crystal; case; method; remark; result
bare tungsten(110); "reaction Hf(MeCp)2Me2 → C14H19Hf* + H* (by C-H scission; Hf(MeCp)2Me2 = dimethylbis(methylcyclopentadienyl)hafnium) at a full inhibitor layer of acetylacetone (enol) (bound by Hacac → C5H7O2* + ½ H2; 2.7 per nm²), 1.48 nm² surface unit cell"; optB88-vdW//r²SCAN+rVV10; not checked against measurements; "ETS − E(separated reactants) 1.39 eV; activation energy Ea referenced to the adsorbed state 2.24 eV; ETS(inhibited) − ETS(uninhibited), each at its best site 3.05 eV"
amorphous HfO2 with 6.7 OH per nm²; reaction O-H* + Si(nPr)Cl3 → O-Si(nPr)Cl2* + HCl (Si(nPr)Cl3 = trichloro(propyl)silane), 1.19 nm² cell, gas at 10 Pa; transition-state theory on HSE06-D3(BJ)//r²SCAN+rVV10; "r2SCAN+rVV10 missed its lab check on sticking probabilities; a higher saddle may lie on the way; includes a rearrangement of the surface; one patch of a glass that a learned potential made; other bonds change too; the saddle may be that of another motion"; "log10 of the net rate per site in s⁻¹ at 150 °C, for this reaction in the absence of competing ones 4.3; log10 of the net rate per site in s⁻¹ at 250 °C, for this reaction in the absence of competing ones 4.0; log10 of the net rate per site in s⁻¹ at 350 °C, for this reaction in the absence of competing ones 3.4; log10 of the net rate per site in s⁻¹ at 450 °C, for this reaction in the absence of competing ones 2.7"
dehydrated amorphous SiO2 with 1.4 free OH groups per nm² and strained, exposed Si atoms; "reaction O-H* + Hf(NMe2)4 → O-Hf(NMe2)3* + HNMe2 (Hf(NMe2)4 = tetrakis(dimethylamido)hafnium) at a full inhibitor layer of aniline (bound by aniline → C6H6N* + H*; 1.4 per nm²), at a gas pressure of 10 Pa, in a 1.45 nm² simulation cell"; transition-state theory on ωB97M-V//r²SCAN+rVV10; "not checked against measurements; from a constrained structure, not a true saddle; one patch of a glass that a learned potential made; the slab has a lower form; with estimated vibrations"; "Arrhenius activation energy of the reaction from the adsorbed state at 250 °C 0.97 eV; decadic logarithm of the rate coefficient in s⁻¹ for reaction out of the adsorbed state at 250 °C 3.7; log10 of the rate constant of the reverse reaction in s⁻¹ at 250 °C 5.9; log10 of the reactive uptake coefficient at 250 °C -0.1"
bare (100) face of TiN; "reaction MoCl5 → MoCl4* + Cl* at a full inhibitor layer of 1,3-diisopropylimidazol-2-ylidene (bound by IiPr → C9H15N2* + ½ H2; 1.7 per nm²), less one molecule per cell,, at a gas pressure of 10 Pa, in a 1.78 nm² simulation cell"; transition-state theory on rev-vdW-DF2//r²SCAN+rVV10; "not checked against measurements; its electronic state is in doubt; the product can fall back, so it assumes a further step that takes 1 s; with estimated vibrations"; "log10 of the net rate per site in s⁻¹ at 250 °C, for this reaction in the absence of competing ones 1.3; log10 of the net rate per site in s⁻¹ at 400 °C, for this reaction in the absence of competing ones 1.1; log10 of the net rate per site in s⁻¹ at 550 °C, for this reaction in the absence of competing ones 1.0"
bare Cu(111); "bis(hexafluoroacetylacetonato)copper adsorbed on a full inhibitor layer of butanethiol (bound by BuSH → C4H9S* + ½ H2; 6.1 per nm²), 1.48 nm² cell"; transition-state theory on rev-vdW-DF2//r²SCAN+rVV10; "not checked against measurements; with estimated vibrations"; "Ea(molecular desorption, 250 °C) in the Arrhenius rate law 0.96 eV; log10(k_des/s⁻¹) for molecular desorption at 150 °C 7.3; log10(k_des/s⁻¹) for molecular desorption at 250 °C 9.5; log10(k_des/s⁻¹) for molecular desorption at 350 °C 11.0"
Ru(0001)-(2×2)-O (0.25 ML, hcp sites); "reaction [C6H6N]* + MoO2Cl2 → Cl* + [C6H6N]MoO2Cl* at a full inhibitor layer of aniline (bound by aniline → C6H6N* + ½ H2; 4.0 per nm²), at a gas pressure of 10 Pa, in a 1.76 nm² simulation cell"; transition-state theory on r²SCAN+rVV10; "not checked against measurements; from a constrained structure, not a true saddle; with estimated vibrations"; "log10 of the frequency factor for reaction of the adsorbed molecule in s⁻¹ at 400 °C 12.5; decadic logarithm of the rate coefficient in s⁻¹ for reaction out of the adsorbed state at 400 °C 1.9"